Computed values

wurtzite GaN (space group P63mc), F on N's site next to Zn on Ga's site, charge 0, spin 1/2, about C1 symmetry, nucleus: Ga with 3 N at 1.95 to 1.96 Å, with the most spin by HSE06 (remark: this charge is never the stable one) -> ⁶⁹Ga quadrupole coupling constant 24.9 MHz, η 0.14, Voronoi spin population of the atom 0.385 electrons, PAW-sphere s spin population of the atom 0.111 electrons, N_p↑ − N_p↓ in the atom's PAW sphere 0.139 electrons, d contribution to the site's PAW-sphere spin magnetisation 0.003 electrons